Computed values

| Crystal | Symmetry | System | Theory | Remark | Result |
|---|---|---|---|---|---|
| CuAl2 | I4/mcm | off-center Cl on Al's site | r2SCAN meta-GGA | - | relaxation volume V_rel calculated with a supercell of 192 lattice sites 15.1 Å3; minimum interatomic distance between the defect atom and Al 2.39 Å; displacement of the Cl defect atom from its site center 1.30 Å |
| amorphous Al2O3 between TaN(001) electrodes with 4.8 more O per nm² | - | Ta atom (bonded to 1 O at 2.02 Å and 5 N at 2.14 to 2.34 Å; bonded to the added O; 4.3 Å into the electrode from the electrode's outer plane) at interstitial O (3.3 Å into the electrode from the electrode's outer plane) in a stack | LAK ΔSCF on r²SCAN geometries | atoms' shifts narrowly missed their lab check; one small model of the interface; the stack has a lower, rebuilt form; includes a wider rearrangement of the stack | Fermi-referenced Ta 4f binding energy of the solid minus the vacuum-referenced value for TaF5 gas -11.71 eV; Ta 4f core-level shift relative to the mean binding energy inside the defect-free electrode -0.07 eV |
| amorphous HfO2 with 6.7 OH per nm² | - | dichlorobis(cyclopentadienyl)hafnium adsorbed, 1.19 nm² cell | optB88-vdW//r²SCAN+rVV10 | not checked against measurements; one patch of a glass that a learned potential made | adsorption energy of the intact molecule, negative when bound -1.50 eV |
| NH2-covered Si/Ti-terminated C54-TiSi2(131) (a < b < c setting) | - | supercell area of 1.11 nm² | rev-vdW-DF2 | - | WF at 7.2 per nm² 2.54 eV; average QTAIM (Bader) charge per adsorbate at 7.2 nm⁻² -0.72 e; WF at 9.0 per nm² 2.71 eV; average QTAIM (Bader) charge per adsorbate at 9.0 nm⁻² -0.71 e; WF at 10.9 per nm² 2.62 eV; average QTAIM (Bader) charge per adsorbate at 10.9 nm⁻² -0.72 e |
| amorphous InGaZnO4 (cooled at 3 K/ps) | - | Ga atom (bonded to 4 O; 3.16 Å from the defect) at interstitial H (charge -1; as H on metal; nearest metals Zn at 1.6 Å, Zn at 1.9 Å, In at 2.5 Å, Zn at 2.7 Å and In at 2.8 Å) | r2SCAN meta-GGA | not checked against measurements; a learned potential made the glass; usually not the lowest form at this charge; includes a lasting rearrangement of the glass; without the cell's charged background, about 0.2 eV higher per unit of positive charge; with the core hole its sign may differ | initial-state Ga 1s binding energy relative to the average for gallium in the defect-free film -0.06 eV; initial-state Ga 1s core-level shift (CLS) from the same atom's binding energy in the pristine structure -0.01 eV |
| the reaction CHNH* → CH* + NH* on Ru(10-11) | - | - | optB88-vdW//rev-vdW-DF2 | the same calculation in rev-vdW-DF2 missed its lab check | ETS − EIS, with the adsorbed reactant as initial state 1.10 eV |
| amorphous InZnO_x (In/Zn = 1/3) | - | O atom (bonded to 1 In and 3 Zn; 2.84 Å from the defect) at interstitial H (charge +1; as a hydroxyl; nearest metals Zn at 2.4 Å, Zn at 2.4 Å, Zn at 2.4 Å, In at 2.5 Å and In at 2.7 Å) | HSE06 on r²SCAN geometries | such values missed their lab check; a learned potential made the glass | ¹⁷O quadrupolar coupling constant C_Q 2.04 MHz |
| Yb-substituted polar orthorhombic ZrO2 with Yb on 18.8% of cation sites and 4.69% of the O sites vacant to compensate it | - | mechanically free, single Zr26Yb6O61 SQS, monodomain, long axis as 1, polarization as 3, sign of P taken from the fluorite reference | HSE06 hybrid DFT | not checked against measurements; the polar phase is strongly distorted | e31 0.32 C m⁻²; e32 -0.73 C m⁻²; e15 0.15 C m⁻²; e24 0.49 C m⁻² |